Simulation summary

Task: estimate the ωB97X-D3(BJ) result for gaseous TiF4(NMe3)⁺ (doublet, in loosely held pieces, cation of: tetrafluoro(trimethylamine)titanium).
Answer: ZPVE 3.541 eV

Q: What does ωB97X-D3(BJ) give for gaseous MoO2(NH2)⁺ (singlet, cation of: amidodioxomolybdenum)?
A: The ZPVE is 0.896 eV, the lowest harmonic vibrational frequency is 221 1/cm and the maximum harmonic vibrational wavenumber is 3595 1/cm.

Task: estimate the ωB97X-D3(BJ) result for gaseous CrS2 (name: chromium disulfide).
Answer: ZPVE 0.049 eV

Q: What does ωB97X-D3(BJ) give for gaseous Hf(SH)2 (name: bis(sulfanyl)hafnium)?
A: The ZPVE is 0.449 eV, the lowest harmonic vibrational frequency is 70 1/cm and the maximum harmonic vibrational wavenumber is 2548 1/cm.

Q: What does ωB97X-D3(BJ) give for gaseous BeI2⁻ (doublet, anion of: beryllium diiodide)?
A: The ZPVE is 0.062 eV.

Task: estimate the ωB97X-D3(BJ) result for gaseous Ge(allyl)Cl3⁻ (doublet, anion of: (allyl)trichlorogermane).
Answer: ZPVE 2.010 eV

Q: What does ωB97X-D3(BJ) give for gaseous Hf(EtCp) (name: (ethylcyclopentadienyl)hafnium)?
A: The ZPVE is 3.833 eV.

Q: What does ωB97X-D3(BJ) give for gaseous AlCl2(OH)⁻ (doublet, anion of: dichloro(hydroxo)aluminium)?
A: The ZPVE is 0.427 eV, the lowest harmonic vibrational frequency is 114 1/cm and the maximum harmonic vibrational wavenumber is 3914 1/cm.

Q: What does ωB97X-D3(BJ) give for gaseous Si(OH)2(OEt)2 (name: diethoxydihydroxysilane)?
A: The ZPVE is 4.711 eV.

Task: estimate the ωB97X-D3(BJ) result for gaseous WF4⁺ (doublet, cation of: tungsten tetrafluoride).
Answer: ZPVE 0.256 eV, lowest harmonic vibrational frequency 166 1/cm and maximum harmonic vibrational wavenumber 820 1/cm

Q: What does ωB97X-D3(BJ) give for gaseous SiBr2⁺ (doublet, cation of: dibromosilylene)?
A: The ZPVE is 0.070 eV.

Q: What does ωB97X-D3(BJ) give for gaseous SeOBr2 (name: dibromooxoselenium)?
A: The ZPVE is 0.137 eV.

Task: estimate the ωB97X-D3(BJ) result for gaseous Ru(PF3)2⁻ (doublet, anion of: bis(trifluorophosphine)ruthenium).
Answer: ZPVE 0.531 eV

Q: What does ωB97X-D3(BJ) give for gaseous LaCl2(SMe) (name: dichloro(methanethiolato)lanthanum)?
A: The ZPVE is 1.110 eV, the lowest harmonic vibrational frequency is 17 1/cm and the maximum harmonic vibrational wavenumber is 3172 1/cm.

Q: What does ωB97X-D3(BJ) give for gaseous MoSCl4 (name: tetrachlorosulfidomolybdenum)?
A: The ZPVE is 0.207 eV, the lowest harmonic vibrational frequency is 64 1/cm and the maximum harmonic vibrational wavenumber is 662 1/cm.

Task: estimate the ωB97X-D3(BJ) result for gaseous HfCl3(NCO) (name: trichloro(isocyanato)hafnium).
Answer: ZPVE 0.460 eV, lowest harmonic vibrational frequency 28 1/cm and maximum harmonic vibrational wavenumber 2346 1/cm

Q: What does ωB97X-D3(BJ) give for gaseous SiCl(NH2)3 (name: triaminochlorosilane)?
A: The ZPVE is 2.230 eV.

Task: estimate the ωB97X-D3(BJ) result for gaseous SiH(NMe2)2⁺ (singlet, cation of: bis(dimethylamido)hydridosilicon).
Answer: ZPVE 4.828 eV

Task: estimate the ωB97X-D3(BJ) result for gaseous SbOBr2⁺ (singlet, rearranged, cation of: dibromooxoantimony).
Answer: ZPVE 0.124 eV

Q: What does ωB97X-D3(BJ) give for gaseous Zr(NCO)(OMe)3 (name: (isocyanato)trimethoxozirconium)?
A: The ZPVE is 3.760 eV.

Q: What does ωB97X-D3(BJ) give for gaseous SnMe2(iPr) (name: isopropyldimethyltin)?
A: The ZPVE is 4.501 eV.

Q: What does ωB97X-D3(BJ) give for gaseous BCl(NMe3) (name: chloro(trimethylamine)boron)?
A: The ZPVE is 3.461 eV.

Q: What does ωB97X-D3(BJ) give for gaseous SnH3(SiMe3) (name: trihydrido(trimethylsilyl)tin)?
A: The ZPVE is 3.602 eV.

Task: estimate the ωB97X-D3(BJ) result for gaseous PMe2(NHMe) (name: dimethyl(methylamino)phosphine).
Answer: ZPVE 3.571 eV